At the r2SCAN+rVV10 level, AgSnSe2 (#166) shows a magnetic moment per atom of 0.00 μB per atom.
According to DFT (r2SCAN), the (001) surface of MgTiGa2 (P4/mmm) has a work function of 3.70 eV.
At the r2SCAN+rVV10 level, La6RuBi2 (#189) shows a maximum local magnetic moment of 0.35 μ_B, a μ_0M_s of 0.10 T, an absolute DOS spin polarization at EF of 14 % and an energy advantage of parallel spin alignment over the best alternative arrangement of 23 meV per magnetic atom.
According to DFT (r2SCAN), Sc2Rh3Ga (#166) has a transport spin polarisation Pt (negative for minority spin) of 0.00 %, a lowest intraband plasma frequency over all polarization directions of 3.07 eV, a largest principal value of the plasma frequency tensor of 5.37 eV, a ρλ product of 15.0 10⁻¹⁶ Ω m², a ρ × λ (best axis) of 9.2 10⁻¹⁶ Ω m² and a resistivity × electron MFP, worst axis of 22.0 10⁻¹⁶ Ω m².